Relaxed structures from a DFT study of these cases:
- N on O's site with added F near the interface of amorphous HfO2 on amorphous In2O3
- N on O's site near the interface of amorphous HfO2 on amorphous In2O3

They can include metastable forms and reference structures, such as a clean host or a free molecule. Learned potentials proposed many of the starting structures, and made any amorphous part.

A periodic cell (FHf40In52NO157, charge +5, net moment 1 μB), relaxed in HSE06:
251
Lattice="11 0 0 0 11 0 0 0 26.2338" pbc="T T T"
O 7.797 3.67 0.02
O 10.928 9.393 0.035
O 9.553 6.949 0.172
Hf 7.813 8.05 0.281
O 5.83 9.346 0.32
Hf 5.892 5.281 0.355
O 4.161 6.243 0.356
In 2.06 5.524 0.471
O 1.056 0.74 0.583
In 9.771 0.081 0.679
O 10.931 4.492 0.703
O 7.742 0.845 0.781
O 2.719 3.555 0.916
In 4.123 8.148 1.139
O 2.767 9.712 1.071
In 0.853 2.684 1.35
In 5.788 0.195 1.49
O 6.833 6.865 1.574
O 3.854 1.255 1.662
O 8.702 9.307 1.7
In 0.28 8.285 1.792
O 9.953 1.841 1.917
O 2.08 7.21 1.856
In 7.959 2.718 2.078
O 5.537 4.518 2.185
In 2.23 0.143 2.48
O 6.165 1.889 2.693
In 10.318 5.081 2.685
In 4.269 2.998 2.824
O 8.34 4.619 2.877
O 1.388 4.862 2.95
O 0.509 9.957 3.096
O 4.578 7.45 3.171
O 1.426 1.955 3.326
O 10.446 7.076 3.263
In 6.693 5.884 3.361
O 5.864 10.101 3.362
In 7.744 9.129 3.504
In 2.779 6.367 3.618
In 10.344 1.495 3.951
O 8.317 2.007 4.16
O 10.405 3.616 4.439
O 3.498 4.545 4.503
O 7.898 7.344 4.48
O 2.998 10.508 4.46
In 4.469 8.956 4.636
In 6.485 0.994 4.656
O 4.519 2.107 4.716
In 1.474 3.769 4.767
O 7.958 10.441 5.046
In 1.104 9.665 5.085
O 6.5 5.009 5.241
O 2.505 7.833 5.189
In 10.153 6.923 5.269
In 8.488 3.615 5.519
O 10.699 0.365 5.597
O 0.805 5.638 5.91
In 3.399 0.941 6.045
In 4.949 3.816 5.969
O 5.384 7.952 6.197
O 6.785 2.569 6.314
O 8.996 5.57 6.319
O 10.646 8.69 6.278
O 5.362 10.931 6.323
O 1.834 2.507 6.427
In 7.082 6.665 6.378
In 8.999 10.13 6.713
In 2.471 6.529 6.913
F 1.868 10.668 6.886
In 0.211 1.538 7.331
O 9.701 3.016 7.309
O 4.111 5.231 7.411
O 4.23 2.29 7.496
O 7.908 8.323 7.451
In 10.561 4.921 7.676
In 5.907 9.279 7.72
In 6.115 1.352 7.845
O 10.302 10.861 8.23
O 1.532 5.01 8.435
In 0.296 8.931 8.446
O 4.042 10.384 8.447
O 7.433 10.8 8.402
In 2.848 3.455 8.471
O 7.197 5.593 8.499
O 1.973 7.754 8.472
O 10.437 6.886 8.595
In 5.226 5.791 9.184
In 8.499 7.291 9.175
O 5.341 7.906 9.181
O 1.287 2.179 9.274
O 6.299 2.605 9.412
In 8.003 3.738 9.449
N 3.357 9.946 9.424
O 2.053 10.22 9.425
O 9.87 4.549 9.735
In 1.145 6.396 9.97
O 9.766 9.039 10.015
In 9.004 10.992 9.991
O 4.045 4.179 10.087
O 8.95 2.016 10.487
O 3.862 10.146 10.644
In 10.921 3.032 10.707
In 2.006 0.789 10.765
O 7.689 7.47 11.019
In 4.726 8.227 11.137
In 5.27 2.722 11.226
O 2.772 7.235 11.214
O 0.059 0.701 11.303
O 5.246 6.193 11.327
O 7.187 4.101 11.449
O 1.315 4.69 11.435
O 0.114 7.105 11.675
O 3.315 1.891 11.763
In 3.394 5.237 11.854
In 9.328 8.212 12.052
O 8.545 10.248 12.187
O 6.481 1.35 12.259
In 7.101 5.973 12.354
In 8.19 2.576 12.48
O 10.21 3.378 12.747
In 10.731 5.371 12.898
O 4.567 3.804 13.036
In 1.634 7.79 12.952
O 5.658 8.82 12.956
In 10.346 10.966 13.076
O 8.957 6.416 13.246
In 6.712 10.567 13.204
O 3.128 8.995 13.585
O 10.762 8.992 13.58
In 2.997 2.528 13.73
O 3.265 6.213 13.754
O 1.099 0.919 13.968
O 9.243 1.47 14.063
O 1.387 3.876 14.233
O 5.981 6.143 14.152
O 7.269 3.441 14.294
Hf 4.609 7.755 14.504
O 0.642 6.522 14.554
O 3.94 0.972 14.662
Hf 10.971 2.547 14.713
Hf 5.503 4.239 14.839
In 2.422 10.502 14.786
O 6.957 0.303 15.196
O 8.52 8.668 15.248
Hf 2.269 5.492 15.459
Hf 10.469 8.072 15.524
O 3.565 3.859 15.634
Hf 7.933 2.179 15.75
O 1.25 9.064 15.739
O 9.655 3.592 15.766
O 5.93 8.313 15.81
O 3.288 7.124 16.145
O 5.9 2.581 16.337
O 3.762 9.89 16.346
Hf 4.953 0.586 16.404
O 9.377 6.451 16.375
Hf 7.324 7.067 16.383
O 0.951 1.992 16.496
O 5.987 5.353 16.505
O 9.305 0.833 16.558
Hf 8.157 10.109 16.658
O 10.143 9.475 17.115
O 1.657 4.897 17.279
Hf 9.336 4.717 17.428
Hf 2.457 8.605 17.368
O 8.003 3.175 17.596
O 6.378 10.773 17.576
Hf 0.037 0.644 17.739
Hf 2.504 3.024 17.732
O 3.663 1.23 17.758
O 7.711 8.401 17.779
Hf 6.236 4.052 18.003
O 0.736 7.446 17.957
O 1.491 10.31 18.155
O 7.647 5.666 18.253
O 4.32 3.625 18.453
O 10.621 4.442 18.834
O 8.569 10.357 18.906
O 1.464 1.679 19.014
Hf 10.187 8.602 19.032
O 10.042 1.618 19.167
O 3.317 9.036 19.195
Hf 1.236 5.823 19.3
Hf 6.625 9.686 19.251
Hf 2.975 0.124 19.5
O 3.148 6.284 19.478
O 5.868 7.882 19.467
O 2.122 3.89 19.625
O 9.057 7.263 19.917
O 6.139 4.44 20.048
O 5.029 10.761 19.971
Hf 7.166 6.397 20.24
Hf 0.232 2.967 20.25
O 10.598 9.99 20.371
Hf 4.122 3.689 20.508
O 0.501 7.509 20.49
Hf 4.047 7.62 20.52
Hf 8.947 0.601 20.576
O 7.257 1.804 20.699
O 3.694 1.73 20.802
O 7.253 10.257 21.138
O 0.321 4.934 21.184
O 8.468 5.115 21.248
O 1.998 10.738 21.284
O 9.62 2.483 21.472
O 5.489 6.569 21.464
Hf 5.671 0.8 21.622
Hf 9.918 6.515 21.845
Hf 0.92 9.084 21.808
Hf 7.496 3.502 21.917
O 3.211 4.682 21.96
O 7.815 7.555 22.034
O 2.798 8.073 22.026
O 1.117 2.485 22.062
O 5.406 2.877 22.158
O 9.364 0.116 22.496
O 10.054 8.485 22.635
O 4.301 10.933 22.781
Hf 2.536 1.09 22.874
Hf 1.355 4.437 23.039
Hf 8.102 9.526 22.963
O 0.773 6.499 23.102
O 6.498 4.803 23.205
Hf 10.266 1.792 23.411
Hf 6.425 6.828 23.376
O 6.815 0.341 23.583
O 8.259 2.793 23.606
Hf 4.479 4.382 23.612
O 6.196 8.86 23.635
O 3.064 2.815 23.832
O 9.375 6.178 23.848
O 4.508 6.449 23.817
O 0.878 0.588 23.888
O 1.184 9.005 23.875
Hf 2.632 7.292 24.005
O 10.852 3.658 24.16
O 2.545 5.188 24.51
Hf 5.069 10.27 24.593
Hf 10.512 7.787 24.684
O 8.663 8.955 24.837
O 3.21 0.443 24.886
O 3.526 8.877 24.977
O 9.386 1.115 25.119
Hf 7.447 1.752 25.156
O 6.919 6.563 25.339
O 5.121 3.775 25.446
In 9.434 4.779 25.419
Hf 1.781 10.181 25.525
O 1.258 7.164 25.611
O 5.547 1.022 25.685
In 3.721 2.204 25.901

A periodic cell (FHf40In52NO157, charge +4), relaxed in HSE06:
251
Lattice="11 0 0 0 11 0 0 0 26.2338" pbc="T T T"
Hf 5.392 5.46 0.137
O 10.932 9.497 0.05
O 9.552 7.192 0.32
Hf 7.794 8.176 0.293
O 5.808 9.488 0.319
O 10.953 4.541 0.536
O 3.777 6.487 0.528
In 9.815 0.197 0.615
O 1.135 0.867 0.552
O 7.748 0.857 0.747
In 1.723 5.709 0.766
O 2.746 3.698 0.988
O 2.76 9.747 1.115
In 4.232 8.338 1.306
In 5.762 0.367 1.42
In 0.825 2.845 1.364
O 3.847 1.332 1.625
O 8.747 9.432 1.757
O 9.981 1.912 1.877
O 6.714 7.493 1.917
In 8.028 2.801 1.98
O 5.572 4.715 1.972
In 10.757 8.438 1.968
O 1.491 7.338 2.148
In 2.187 0.208 2.454
O 6.182 2.075 2.632
In 4.282 3.138 2.702
O 8.391 4.661 2.924
O 1.164 4.865 2.969
O 0.315 10.256 3.218
O 1.446 2.01 3.309
In 6.717 5.879 3.268
O 4.205 7.566 3.277
In 7.431 9.068 3.355
O 5.677 10.246 3.36
In 10.232 5.318 3.527
O 10.002 7.405 3.67
In 2.397 6.51 3.825
In 10.383 1.397 3.885
O 8.358 1.967 4.091
O 3.58 4.51 4.279
O 2.851 10.627 4.489
In 6.486 1.001 4.564
O 7.217 7.428 4.629
O 4.508 2.053 4.657
O 10.521 3.439 4.715
In 1.643 3.641 4.716
In 4.264 9.055 4.705
O 7.872 10.324 5.022
O 6.54 4.905 5.192
In 0.989 9.731 5.179
O 2.347 8.075 5.344
In 8.459 3.574 5.487
In 9.158 7.569 5.576
O 10.67 0.547 5.742
O 9.335 5.53 5.698
O 1.429 5.596 5.695
In 4.932 3.759 5.846
In 3.373 0.966 6.055
O 6.832 2.453 6.231
O 4.846 7.994 6.44
O 1.86 2.472 6.532
In 6.373 6.517 6.529
O 10.504 8.913 6.46
O 5.254 10.941 6.455
In 9.046 10.498 6.679
In 2.808 6.726 7.024
In 10.83 5.102 7.106
O 7.769 8.105 7.139
F 1.932 10.669 7.084
O 4.608 5.376 7.371
In 0.179 1.683 7.497
O 4.297 2.402 7.464
O 9.686 3.251 7.47
In 5.976 9.366 7.638
In 6.162 1.481 7.896
O 1.714 4.95 8.205
O 7.542 10.899 8.243
O 10.33 0.001 8.37
O 7.41 5.449 8.358
O 10.239 6.714 8.358
In 2.783 3.273 8.556
O 1.839 7.632 8.596
In 0.28 8.964 8.599
O 3.916 9.857 8.856
In 8.264 7.304 9.081
O 6.125 8.081 9.203
In 5.651 4.912 9.319
O 1.318 2.023 9.437
O 6.545 2.877 9.393
In 8.566 3.73 9.374
O 4.961 0.503 9.648
N 3.899 10.816 9.58
In 0.86 6.03 9.768
O 9.491 8.936 9.758
O 10.392 4.496 9.951
In 8.893 10.974 9.962
O 4.038 3.844 10.14
O 9.272 1.938 10.537
O 1.141 9.772 10.514
In 1.936 0.562 10.861
In 0.179 2.995 11.105
In 5.44 7.885 11.09
In 5.212 2.327 11.192
O 5.601 5.807 11.232
O 3.386 7.297 11.227
O 7.804 7.364 11.179
O 7.77 4.237 11.338
O 0.305 7.09 11.435
O 1.625 4.729 11.528
O 3.414 1.502 11.838
In 3.641 5.308 11.902
In 9.56 8.268 11.852
O 6.681 1.173 12.048
In 1.841 8.437 11.952
O 8.737 10.283 12.008
In 8.239 2.574 12.42
O 0.658 1.346 12.47
In 7.584 5.845 12.574
O 10.183 3.66 12.904
In 0.099 5.52 12.928
O 5.665 8.852 12.891
O 4.651 3.644 12.954
In 6.954 10.419 13.204
O 0.102 8.978 13.269
O 9.399 6.757 13.393
O 3.038 9.093 13.494
In 10.21 10.825 13.478
In 3.018 2.493 13.619
O 9.158 1.534 14.011
O 3.9 6.043 14.012
O 7.166 3.307 14.197
O 1.514 3.813 14.17
O 6.628 5.929 14.386
Hf 10.976 2.573 14.598
Hf 4.434 8.07 14.62
O 8.841 9.366 14.643
O 3.629 0.921 14.726
O 0.754 6.338 14.726
Hf 5.48 4.262 14.783
In 2.188 10.393 14.834
O 6.851 0.311 15.098
O 0.465 0.528 15.067
Hf 10.4 7.947 15.16
Hf 2.432 5.469 15.481
O 6.19 8.362 15.47
Hf 7.907 2.129 15.7
O 9.625 3.547 15.696
O 3.581 3.741 15.677
O 1.162 8.794 15.715
O 3.84 9.672 16.079
O 9.131 6.432 16.187
O 3.349 7.145 16.216
Hf 4.922 0.559 16.284
O 5.89 2.536 16.305
Hf 7.102 6.806 16.341
Hf 8.095 9.966 16.488
O 9.165 0.725 16.587
O 0.9 2.408 16.551
O 5.715 5.293 16.61
O 9.918 9.022 16.94
Hf 9.331 4.713 17.324
O 1.873 4.991 17.34
Hf 0.101 0.782 17.441
Hf 2.325 8.508 17.361
O 8.019 3.174 17.535
O 6.325 10.727 17.48
O 7.465 8.325 17.616
O 3.635 1.103 17.669
Hf 2.552 3.04 17.663
O 1.43 10.328 17.912
Hf 6.237 3.975 18.012
O 0.774 7.397 18.105
O 7.606 5.6 18.22
O 4.379 3.445 18.489
O 10.647 4.437 18.729
O 8.562 10.185 18.827
O 1.485 1.634 18.925
O 10.068 1.526 19.032
Hf 10.138 8.557 18.962
Hf 6.595 9.602 19.122
O 3.178 8.977 19.201
Hf 2.925 0.075 19.427
Hf 1.266 5.774 19.355
O 5.822 7.81 19.506
O 2.132 3.826 19.606
O 3.19 6.211 19.618
O 9.007 7.228 19.862
O 4.98 10.665 19.894
Hf 0.226 2.905 20.139
O 6.118 4.439 20.066
Hf 7.127 6.372 20.268
O 10.58 9.922 20.34
Hf 8.958 0.512 20.433
Hf 4.103 3.61 20.487
O 7.232 1.735 20.589
O 0.451 7.441 20.588
Hf 4.038 7.61 20.595
O 3.675 1.641 20.766
O 7.218 10.184 21.048
O 0.312 4.888 21.14
O 1.982 10.668 21.246
O 9.602 2.425 21.334
O 8.455 5.088 21.264
Hf 5.654 0.713 21.52
O 5.483 6.595 21.63
Hf 7.482 3.429 21.823
Hf 0.884 9.044 21.818
O 3.215 4.647 21.925
Hf 9.89 6.505 21.858
O 1.098 2.42 21.979
O 7.831 7.519 22.024
O 5.396 2.813 22.103
O 2.768 7.963 22.121
O 9.324 0.08 22.384
O 10.024 8.479 22.672
O 4.29 10.874 22.727
Hf 2.522 1.038 22.815
Hf 8.055 9.517 22.912
Hf 1.331 4.411 22.99
O 6.522 4.717 23.217
O 0.59 6.4 23.195
Hf 10.257 1.726 23.28
O 6.795 0.253 23.505
O 8.246 2.689 23.482
Hf 4.462 4.343 23.538
Hf 6.603 6.722 23.487
O 6.202 8.758 23.69
O 0.862 0.523 23.81
O 3.023 2.783 23.795
O 9.14 6.237 23.949
O 1.173 8.95 23.899
O 10.796 3.6 24.021
Hf 2.649 7.251 24.116
O 4.689 6.316 24.189
O 2.56 5.186 24.389
Hf 5.067 10.271 24.544
Hf 10.475 7.824 24.732
O 3.197 0.422 24.848
O 8.62 9.01 24.834
O 9.391 1.061 25.012
O 3.537 8.883 24.989
Hf 7.464 1.724 25.089
In 9.461 4.668 25.328
O 4.996 3.779 25.434
Hf 1.79 10.149 25.54
O 5.529 1.078 25.588
O 6.884 6.573 25.601
O 1.239 7.196 25.619
In 3.575 2.217 25.876
O 7.931 3.504 26.146

A periodic cell (FHf40In52NO157, charge +3, net moment 1 μB), relaxed in HSE06:
251
Lattice="11 0 0 0 11 0 0 0 26.2338" pbc="T T T"
O 10.928 9.498 0.052
Hf 5.375 5.492 0.157
O 9.538 7.194 0.317
Hf 7.774 8.182 0.296
O 5.817 9.491 0.301
O 1.139 0.859 0.542
O 10.97 4.552 0.546
In 9.827 0.206 0.605
O 3.776 6.533 0.571
O 7.764 0.844 0.727
In 1.725 5.742 0.816
O 2.75 3.714 0.978
O 2.804 9.756 1.11
In 0.839 2.841 1.337
In 5.775 0.373 1.409
In 4.286 8.357 1.413
O 3.854 1.34 1.621
O 8.712 9.402 1.772
O 9.987 1.92 1.861
O 6.634 7.484 1.91
In 8.048 2.829 1.966
O 5.572 4.721 1.979
In 10.72 8.452 1.987
O 1.478 7.401 2.158
In 2.191 0.205 2.456
O 6.207 2.087 2.599
In 4.3 3.125 2.712
O 8.425 4.728 2.797
O 1.197 4.935 2.988
O 0.284 10.283 3.195
O 1.452 2.032 3.276
In 6.739 5.848 3.283
O 5.676 10.254 3.32
O 4.17 7.64 3.383
In 7.392 9.043 3.372
In 10.233 5.31 3.546
O 9.999 7.407 3.697
In 10.391 1.414 3.876
In 2.347 6.606 3.871
O 8.37 2.029 4.079
O 3.63 4.444 4.289
In 6.524 0.999 4.528
O 2.786 10.659 4.489
O 7.202 7.395 4.644
O 4.575 1.978 4.667
O 10.548 3.446 4.696
In 1.676 3.654 4.702
In 4.247 9.127 4.845
O 7.872 10.341 4.99
O 6.616 4.826 5.214
In 0.933 9.761 5.181
O 2.29 8.138 5.397
In 8.494 3.525 5.589
In 9.145 7.543 5.604
O 10.633 0.539 5.731
O 9.379 5.51 5.704
O 1.485 5.606 5.701
In 4.973 3.699 5.852
In 3.37 0.939 6.076
O 6.887 2.296 6.287
O 5.075 10.651 6.42
O 1.877 2.468 6.503
O 4.767 7.846 6.478
O 10.457 8.922 6.472
In 6.369 6.453 6.572
In 8.974 10.483 6.701
In 2.86 6.722 7.043
In 10.881 5.082 7.121
F 1.882 10.68 7.147
O 7.74 8.095 7.156
O 4.316 2.346 7.432
O 9.734 3.226 7.45
O 4.644 5.263 7.36
In 0.224 1.646 7.489
In 5.84 9.209 7.788
In 6.145 1.448 8.003
O 1.768 4.945 8.202
O 7.529 5.346 8.312
O 7.443 10.786 8.287
O 10.266 0.021 8.351
O 10.286 6.702 8.35
In 2.863 3.277 8.563
O 1.862 7.639 8.599
In 0.277 8.947 8.583
In 8.308 7.228 9.05
O 5.988 7.482 9.033
In 5.715 5.079 9.35
O 1.379 2.001 9.403
O 6.567 2.929 9.414
In 8.593 3.715 9.38
O 4.562 9.607 9.557
O 4.917 0.75 9.664
O 9.482 8.928 9.718
In 0.921 6.011 9.78
N 4.04 10.778 9.827
O 10.46 4.441 9.902
In 8.873 10.967 9.956
O 4.09 3.953 10.125
O 9.267 1.929 10.546
O 1.099 9.776 10.502
In 2.058 0.507 10.776
In 5.295 7.947 10.964
In 0.225 2.943 11.087
O 7.77 7.439 11.105
In 5.221 2.374 11.163
O 3.29 7.241 11.205
O 7.831 4.316 11.343
O 5.596 5.872 11.339
O 0.261 7.074 11.412
O 1.614 4.713 11.543
O 3.365 1.642 11.797
In 9.535 8.276 11.819
In 3.631 5.293 11.91
In 1.795 8.433 11.936
O 8.714 10.285 11.993
O 6.672 1.227 12.092
O 0.674 1.294 12.442
In 8.237 2.627 12.419
In 7.486 5.943 12.535
O 5.649 8.836 12.832
O 10.206 3.629 12.885
In 0.043 5.517 12.902
O 4.66 3.66 12.976
In 6.915 10.431 13.168
O 0.079 8.982 13.25
O 9.352 6.777 13.367
In 10.223 10.855 13.409
O 3.023 9.09 13.465
In 3.012 2.511 13.615
O 9.15 1.54 14.004
O 3.876 6.048 14.013
O 7.175 3.34 14.213
O 1.507 3.815 14.184
O 6.6 5.954 14.397
Hf 10.971 2.57 14.592
Hf 4.431 8.065 14.578
O 8.833 9.37 14.635
O 3.625 0.922 14.7
O 0.725 6.341 14.697
Hf 5.475 4.273 14.789
In 2.176 10.397 14.8
O 6.839 0.314 15.083
O 0.452 0.527 15.059
Hf 10.377 7.962 15.134
Hf 2.406 5.479 15.463
O 6.173 8.378 15.451
Hf 7.898 2.131 15.686
O 9.63 3.549 15.694
O 3.569 3.755 15.692
O 1.146 8.802 15.697
O 3.823 9.682 16.057
O 9.112 6.438 16.173
O 3.333 7.156 16.197
Hf 4.914 0.558 16.264
O 5.882 2.541 16.299
Hf 7.084 6.817 16.329
O 0.903 2.408 16.548
Hf 8.088 9.973 16.466
O 9.156 0.729 16.584
O 5.704 5.304 16.623
O 9.905 9.021 16.934
Hf 9.325 4.723 17.312
O 1.859 5.004 17.333
Hf 2.319 8.521 17.336
Hf 0.096 0.788 17.428
O 8.014 3.183 17.523
O 6.317 10.738 17.471
Hf 2.553 3.054 17.647
O 7.446 8.34 17.6
O 3.628 1.104 17.654
O 1.413 10.331 17.912
Hf 6.236 3.98 18.01
O 0.774 7.409 18.102
O 7.604 5.607 18.221
O 4.38 3.441 18.49
O 10.639 4.447 18.723
O 8.561 10.19 18.824
O 1.486 1.642 18.921
O 10.067 1.533 19.024
Hf 10.14 8.57 18.956
Hf 6.594 9.612 19.108
O 3.181 8.986 19.179
Hf 1.263 5.785 19.344
Hf 2.921 0.083 19.415
O 5.821 7.82 19.502
O 2.131 3.838 19.596
O 3.185 6.224 19.617
O 9.001 7.246 19.857
O 4.978 10.67 19.891
Hf 0.228 2.913 20.126
O 6.114 4.447 20.066
Hf 7.124 6.382 20.266
O 10.576 9.934 20.34
Hf 8.959 0.518 20.426
Hf 4.101 3.612 20.484
O 7.231 1.743 20.582
O 0.445 7.455 20.585
Hf 4.034 7.627 20.585
O 3.673 1.645 20.762
O 7.217 10.189 21.043
O 0.311 4.898 21.132
O 1.985 10.672 21.238
O 9.607 2.43 21.324
O 8.456 5.096 21.257
Hf 5.655 0.717 21.517
O 5.476 6.612 21.626
Hf 7.478 3.437 21.815
Hf 0.88 9.057 21.821
O 3.216 4.652 21.92
Hf 9.889 6.516 21.856
O 1.102 2.434 21.97
O 7.83 7.521 22.025
O 5.396 2.816 22.099
O 2.76 7.975 22.113
O 9.32 0.088 22.378
O 10.019 8.488 22.675
O 4.291 10.886 22.725
Hf 2.524 1.046 22.81
Hf 8.051 9.525 22.908
Hf 1.33 4.421 22.981
O 6.516 4.729 23.202
O 0.593 6.409 23.186
Hf 10.261 1.736 23.268
O 6.796 0.256 23.499
O 8.243 2.688 23.466
Hf 4.459 4.354 23.542
Hf 6.593 6.732 23.487
O 6.195 8.766 23.677
O 0.861 0.526 23.787
O 3.031 2.787 23.793
O 9.149 6.242 23.949
O 1.163 8.953 23.904
O 10.797 3.609 24.019
Hf 2.638 7.259 24.112
O 4.681 6.331 24.194
O 2.563 5.194 24.374
Hf 5.062 10.272 24.546
Hf 10.469 7.832 24.739
O 8.603 9.011 24.837
O 3.192 0.433 24.85
O 9.403 1.066 24.998
O 3.53 8.898 24.954
Hf 7.475 1.724 25.08
In 9.476 4.687 25.343
O 4.995 3.808 25.441
O 5.532 1.092 25.581
O 6.879 6.574 25.597
O 1.234 7.191 25.62
Hf 1.807 10.14 25.552
In 3.589 2.229 25.877
O 7.95 3.497 26.125

A periodic cell (FHf40In52NO157, charge +2), relaxed in HSE06:
251
Lattice="11 0 0 0 11 0 0 0 26.2338" pbc="T T T"
O 10.918 9.486 0.054
Hf 5.412 5.476 0.2
O 9.525 7.154 0.283
Hf 7.767 8.162 0.275
O 5.819 9.474 0.288
In 9.829 0.204 0.596
O 1.129 0.841 0.554
O 10.974 4.545 0.554
O 3.799 6.505 0.578
O 7.767 0.837 0.724
In 1.739 5.726 0.786
O 2.744 3.698 0.977
O 2.798 9.738 1.119
In 5.787 0.355 1.415
In 0.839 2.833 1.353
In 4.292 8.344 1.398
O 3.857 1.323 1.634
O 8.712 9.369 1.747
O 9.983 1.91 1.867
O 6.634 7.418 1.876
In 8.046 2.811 1.99
O 5.595 4.68 2.006
In 10.724 8.438 1.984
O 1.468 7.362 2.152
In 2.198 0.187 2.476
O 6.219 2.05 2.625
In 4.322 3.081 2.746
O 8.439 4.705 2.821
O 1.209 4.902 3.003
O 0.288 10.258 3.198
O 1.451 2.011 3.276
In 6.748 5.82 3.312
O 5.706 10.211 3.272
O 4.169 7.606 3.36
In 7.412 9.004 3.351
In 10.251 5.294 3.567
O 9.975 7.392 3.678
In 10.393 1.392 3.879
In 2.35 6.574 3.866
O 8.374 1.997 4.104
O 3.656 4.398 4.302
O 2.796 10.641 4.505
In 6.535 0.922 4.57
O 7.184 7.381 4.644
O 4.602 1.928 4.697
O 10.56 3.42 4.706
In 1.697 3.618 4.718
In 4.26 9.073 4.826
O 7.956 10.292 4.952
O 6.645 4.792 5.242
In 0.954 9.744 5.186
O 2.296 8.11 5.384
In 8.518 3.508 5.607
In 9.122 7.546 5.589
O 10.682 0.536 5.736
O 9.41 5.514 5.708
O 1.502 5.58 5.704
In 5.006 3.637 5.873
In 3.454 0.854 6.15
O 5.169 10.527 6.223
O 6.929 2.258 6.319
O 1.953 2.442 6.505
O 4.765 7.752 6.467
O 10.463 8.901 6.467
In 6.372 6.377 6.646
In 9.023 10.504 6.69
In 10.904 5.101 7.142
In 2.886 6.699 7.051
O 7.738 8.058 7.167
F 1.911 10.64 7.173
O 4.651 5.159 7.388
In 0.271 1.664 7.489
O 4.384 2.273 7.476
O 9.779 3.231 7.454
In 5.887 9.165 7.715
In 6.266 1.505 8.109
O 1.811 4.97 8.204
O 7.536 10.786 8.235
O 7.603 5.317 8.308
O 10.331 0.023 8.352
O 10.308 6.691 8.404
In 2.94 3.32 8.525
O 1.879 7.636 8.597
In 0.271 8.909 8.579
O 5.992 7.321 9.009
In 8.315 7.216 9.073
N 4.217 10.84 9.222
O 1.444 2.002 9.358
In 8.689 3.748 9.418
In 5.792 5.074 9.425
O 4.675 9.528 9.382
O 6.666 3 9.496
O 5.243 0.661 9.73
O 9.493 8.932 9.723
In 0.982 6.005 9.819
O 10.585 4.378 9.904
In 8.931 10.981 9.95
O 4.133 3.938 10.143
In 2.424 0.324 10.226
O 1.112 9.822 10.476
O 9.342 1.931 10.595
In 5.255 7.986 10.903
In 0.319 2.873 11.132
O 7.756 7.497 11.112
In 5.191 2.301 11.161
O 3.257 7.247 11.205
O 7.931 4.435 11.353
O 5.589 5.906 11.404
O 0.264 7.09 11.425
O 3.326 1.49 11.629
O 1.645 4.702 11.582
In 9.534 8.315 11.828
In 3.643 5.296 11.942
In 1.784 8.489 11.934
O 8.724 10.324 12
O 6.698 1.305 12.144
In 8.248 2.716 12.43
In 7.461 6.019 12.569
O 0.748 1.525 12.79
O 5.629 8.852 12.812
O 10.2 3.677 12.896
In 0.033 5.539 12.91
O 4.525 3.578 13.002
In 6.877 10.468 13.124
O 0.079 9.041 13.247
In 2.806 2.385 13.387
O 9.343 6.837 13.387
O 3.006 9.081 13.486
In 10.153 10.865 13.53
O 9.129 1.587 14.017
O 3.871 6.028 14.039
O 7.117 3.377 14.208
O 1.528 3.859 14.238
O 6.543 5.975 14.412
Hf 10.986 2.599 14.603
Hf 4.428 8.07 14.577
O 8.819 9.399 14.635
O 3.546 0.981 14.68
O 0.695 6.37 14.707
Hf 5.383 4.266 14.786
In 2.135 10.415 14.788
O 6.802 0.328 15.064
Hf 10.352 7.968 15.146
O 0.393 0.51 15.176
Hf 2.378 5.483 15.479
O 6.171 8.411 15.45
Hf 7.868 2.163 15.674
O 9.579 3.58 15.69
O 1.117 8.817 15.702
O 3.55 3.814 15.825
O 3.798 9.707 16.037
Hf 4.865 0.589 16.227
O 9.081 6.454 16.181
O 3.32 7.181 16.196
O 5.845 2.556 16.29
Hf 7.054 6.825 16.331
Hf 8.031 9.99 16.456
O 9.095 0.743 16.594
O 0.861 2.449 16.578
O 5.681 5.315 16.627
O 9.861 9.035 16.935
Hf 9.295 4.728 17.312
Hf 2.296 8.541 17.327
Hf 0.065 0.8 17.42
O 1.792 5.042 17.352
O 7.977 3.195 17.529
O 6.26 10.754 17.456
O 3.59 1.114 17.639
Hf 2.537 3.091 17.635
O 7.408 8.357 17.606
O 1.377 10.341 17.927
Hf 6.199 3.99 18.006
O 0.747 7.438 18.104
O 7.574 5.622 18.225
O 4.363 3.42 18.52
O 10.598 4.461 18.741
O 8.521 10.211 18.828
O 1.458 1.653 18.933
Hf 10.113 8.59 18.949
O 10.032 1.553 19.026
Hf 6.557 9.64 19.099
O 3.166 9.008 19.17
Hf 1.231 5.801 19.34
Hf 2.89 0.109 19.405
O 5.798 7.844 19.503
O 2.106 3.86 19.602
O 3.157 6.239 19.613
O 8.988 7.254 19.853
O 4.949 10.702 19.891
Hf 0.205 2.925 20.121
O 6.089 4.464 20.07
Hf 7.105 6.396 20.249
O 10.545 9.95 20.34
Hf 8.934 0.535 20.426
Hf 4.075 3.626 20.498
O 7.207 1.76 20.591
O 0.426 7.471 20.586
Hf 4.008 7.646 20.57
O 3.641 1.661 20.78
O 7.184 10.206 21.048
O 0.283 4.914 21.144
O 1.962 10.687 21.239
O 9.586 2.446 21.329
O 8.428 5.113 21.257
Hf 5.629 0.732 21.518
O 5.453 6.626 21.609
Hf 7.452 3.454 21.819
Hf 0.859 9.072 21.815
O 3.191 4.671 21.938
Hf 9.87 6.526 21.851
O 1.081 2.452 21.979
O 7.809 7.537 22.021
O 5.372 2.829 22.106
O 2.745 7.999 22.102
O 9.299 0.103 22.381
O 10.003 8.499 22.671
O 4.274 10.897 22.733
Hf 2.504 1.057 22.813
Hf 8.034 9.536 22.904
Hf 1.306 4.434 22.987
O 6.486 4.741 23.204
O 0.599 6.434 23.183
Hf 10.244 1.755 23.266
O 6.782 0.266 23.515
O 8.219 2.701 23.47
Hf 6.545 6.748 23.459
Hf 4.433 4.364 23.56
O 6.177 8.781 23.672
O 0.842 0.543 23.789
O 3.022 2.789 23.805
O 9.164 6.242 23.933
O 1.151 8.97 23.899
O 10.774 3.626 24.027
Hf 2.624 7.264 24.093
O 4.639 6.355 24.156
O 2.533 5.196 24.398
Hf 5.051 10.281 24.549
Hf 10.465 7.832 24.725
O 8.597 9.011 24.83
O 3.179 0.433 24.862
O 9.394 1.082 25
O 3.519 8.899 24.954
Hf 7.466 1.734 25.087
In 9.465 4.716 25.37
O 4.99 3.822 25.455
O 5.524 1.096 25.597
O 6.866 6.567 25.561
O 1.236 7.209 25.62
Hf 1.802 10.132 25.561
In 3.587 2.227 25.889
O 7.938 3.51 26.144
